Simulation summary

crystal, case, method, remark, result
crystalline Hf3TaN4/a-Al2O3 stack, -, r2SCAN with HSE06 band edges, a learned potential made the glass; doubtful, hole Schottky barrier 3.455 eV
interface between Co2Si and β-Ga2O3(010), -, r²SCAN, -, interfacial energy γ 1.78 J m⁻²
2D heterostructure HfSSe/PtTeSe, -, r2SCAN+rVV10, -, E_bind 14.66 meV Å⁻²; interface spacing 3.387 Å; interface dipole energy -0.025 eV
nitrogen substitutional impurity on the carbon site at the interface between SiO2 and 4H-SiC(0001), at a coverage of 0.58 × 10¹⁴ atoms cm⁻², r²SCAN, a nearly equal site gives another shift; includes band bending; an idealized interface; this method failed its lab check, "ΔV_dopant (electron energy, SiO2 − SiC) -0.68 eV"
interface between Pt7Cu and InAlAs2(110), -, r²SCAN, -, interfacial energy γ -0.19 J m⁻²
F-43m GaAs(110) on Pnnm RuAs2(010), -, r2SCAN+rVV10, -, work of interfacial separation 1.54 J m⁻²; shortest distance across the interface 2.46 Å; interface dipole potential -0.02 eV
monolayer phosphorene on NbN(100), -, r2SCAN+rVV10 with HSE06 band edges, "this method failed a lab check: a barrier's change between two contacts, against spectra", electron Schottky barrier 0.103 eV; hole Schottky barrier 1.414 eV
LaSn3(111) on CuS(0001), -, r2SCAN+rVV10, -, work of interfacial separation 1.27 J m⁻²; shortest distance across the interface 2.98 Å; contact potential -1.86 eV
Pb(111) on baddeleyite-structured HfO2(111), -, r2SCAN+rVV10, -, equilibrium interface separation deq 2.57 Å
hexagonal GaN(11-20) on BaAu2P4(001), -, r2SCAN+rVV10, -, shortest distance across the interface 1.78 Å
Ba3P4(110) on PrOCl(001), -, r2SCAN+rVV10, -, work of interfacial separation 0.37 J m⁻²; shortest distance across the interface 3.05 Å; interface dipole potential -0.72 eV
Pt3Si(110) on La2SiO5(010), -, r2SCAN+rVV10, -, shortest distance across the interface 1.68 Å; interface dipole potential 1.66 eV
interface between PdCu3 and GaP(110), -, r²SCAN, -, interfacial energy γ 0.68 J m⁻²
interface between TaV2 and 4H-SiC(0001), -, r²SCAN, -, interfacial energy γ 0.37 J m⁻²
GaN–a-Sn0.8Ga0.2O1.9 interface, -, dielectric-dependent PBE0, a learned potential made the glass, "calculated Eg,ins 3.062 eV"
YCu5(0001) contact to Bi2Se3(0001), -, r2SCAN+rVV10 with HSE06 band edges, this method failed a lab check: a barrier's change between two metals on one substrate, hole Schottky barrier 1.01 eV